Simulation summary

| Crystal | Symmetry | Theory | Result |
|---|---|---|---|
| CaMgSnF6 | #149 | DFT (r2SCAN) | bulk modulus K 64 GPa |
| RbAs | #19 | r2SCAN+rVV10 | Rb 4p PDOS per atom integrated over occupied states 6.0; occupied Rb 4p band center relative to the valence band maximum -12.15 eV; As 4s PDOS per atom integrated over occupied states 1.7; occupied As 4s band center relative to the valence band maximum -10.14 eV; As 4p PDOS per atom integrated over occupied states 3.9; occupied As 4p band center relative to the valence band maximum -2.11 eV |
| BiGaAl2Se6 | #15 | r2SCAN+rVV10 | Bi-site Vzz 10.7 ×10²¹ V/m²; Bi-site field-gradient asymmetry parameter 0.27; abs(CQ) for Bi 109 MHz; highest Bi NQR frequency 18.1 MHz; Ga-site Vzz -3.38 ×10²¹ V/m²; Ga-site field-gradient asymmetry parameter 0.59 |
| ErMn6Ge6 | #191 | DFT (r2SCAN) | Er 5d PDOS at EF (states/eV/Er atom) 0.23; Mn 3d PDOS at EF (states/eV/Mn atom) 0.36; Ge 4s PDOS at EF (states/eV/Ge atom) 0.007; Ge 4p PDOS at EF (states/eV/Ge atom) 0.094 |